DFT results

* splitting of Si(CH3)2(OH)–OSi(OH)3 (a cluster mimicking low-k organosilica) at the Si–O bond by HF and H3O⁺ acting together in water, 3 further explicit waters, etchant at 1 mol/L, its parts already together, direct path with no adduct: ωB97M-V/SMD//B3LYP-D4 (remark: this method missed its lab check) electronic energy of the transition state relative to the separated reactants (Si-F forms, Si-O breaks and 3 H transfers) 8.8 kJ/mol
* the aqueous oxidation of the Ge-H bond of GeH2(GeH3)-H (a cluster model of germanium) by H2SO5, 3 further explicit waters, etchant at 1 mol/L, its parts already together, one-step oxidation: ωB97M-V/SMD//B3LYP-D4 (remark: this method missed its lab check; probably too high, as this functional overestimates saddles with a long O-O bond) electronic energy of the transition state relative to the separated reactants (Ge-O forms, H-O forms, Ge-H breaks, O-O breaks and H transfer) 86.8 kJ/mol